Within GGA-PBEsol, a (010)-oriented surface of cotunnite-type CaH2 (7.1 Å film) is found to have a theoretical band gap of 3.0 eV.